{"formula": "Ba₃Cu₈KS₈(001)", "sg": "#6", "xc": "the study of adsorption in HSE06 (starting from r²SCAN's structures)", "adsorption energy of H by HSE06 [eV]": 0.65, "adsorption energy of CH3 by HSE06 [eV]": 1.56, "adsorption energy of H less that of CH3 by HSE06 [eV]": -0.91}
{"formula": "Ag₂Al₂SeTe₃(101)", "sg": "#5", "xc": "the study of adsorption in HSE06 (starting from r²SCAN+rVV10's structures)", "remark": "at this coverage", "adsorption energy of H by HSE06 [eV]": 0.28}
{"formula": "Zr4GaSi7", "sg": "Imm2", "case": "(101) surface", "xc": "the study of adsorption in HSE06 (starting from r²SCAN's structures)", "remark": "on one of two sides that nearly tie", "adsorption energy of H by HSE06 [eV]": -0.76, "adsorption energy of H less that of N by HSE06 [eV]": 0.42}
{"formula": "Ga₂O₈SbTa(110)", "sg": "#13", "xc": "the study of adsorption in HSE06 (starting from r²SCAN's structures)", "adsorption energy of H by HSE06 [eV]": -1.45}
{"formula": "Bi₂Mo₂Ta₃(001)", "sg": "#139", "xc": "the study of adsorption in HSE06 (starting from r²SCAN's structures)", "adsorption energy of H by HSE06 [eV]": 0.52}
{"formula": "Ba₃GaSe₅(111̄)", "sg": "#12", "case": "slab: large", "xc": "the study of adsorption in HSE06 (starting from r²SCAN+rVV10's structures)", "adsorption energy of H by HSE06 [eV]": 0.19}
{"formula": "TaNbSnC", "sg": "P-3m1", "case": "(0001) surface", "xc": "the study of adsorption in HSE06 (starting from r²SCAN's structures)", "adsorption energy of H by HSE06 [eV]": 0.13}
{"formula": "Ni₂Sn₅(001)", "sg": "#139", "xc": "the study of adsorption in HSE06 (starting from r²SCAN's structures)", "adsorption energy of H by HSE06 [eV]": 0.50}
{"formula": "C₅Si₇(010)", "sg": "#26", "case": "slab: large", "xc": "the study of adsorption in HSE06 (starting from r²SCAN's structures)", "adsorption energy of H by HSE06 [eV]": -1.14}
{"formula": "AuCaInTl(001)", "sg": "#51", "xc": "the study of adsorption in HSE06 (starting from r²SCAN's structures)", "adsorption energy of H by HSE06 [eV]": 0.33, "adsorption energy of CO by HSE06 [eV]": -0.34, "adsorption energy of H less that of CO by HSE06 [eV]": 0.67}
{"formula": "Cu₂S₃Si(100)", "sg": "#36", "xc": "the study of adsorption in HSE06 (starting from r²SCAN's structures)", "adsorption energy of H by HSE06 [eV]": 1.57}
{"formula": "LaS₃Sb(100)", "sg": "#14", "xc": "the study of adsorption in HSE06 (starting from r²SCAN+rVV10's structures)", "adsorption energy of H by HSE06 [eV]": 0.71}
{"formula": "F₆PdTi(011̄2)", "sg": "#148", "case": "slab: large", "xc": "the study of adsorption in HSE06 (starting from r²SCAN's structures)", "adsorption energy of H by HSE06 [eV]": 0.11}
{"formula": "Ag₂HgS₂Se₂Si(100)", "sg": "#5", "xc": "the study of adsorption in HSE06 (starting from r²SCAN's structures)", "remark": "at this coverage", "adsorption energy of H by HSE06 [eV]": 1.21}
{"formula": "Cr2O3", "sg": "R-3c", "case": "(01-12) surface", "xc": "the study of adsorption in HSE06 (starting from r²SCAN's structures)", "adsorption energy of H by HSE06 [eV]": -0.12}
{"formula": "AlHf₂N MAX phase(101̄0)", "xc": "the study of adsorption in HSE06 (starting from r²SCAN's structures)", "adsorption energy of H by HSE06 [eV]": -0.79, "adsorption energy of N by HSE06 [eV]": -2.00, "adsorption energy of H less that of N by HSE06 [eV]": 1.21}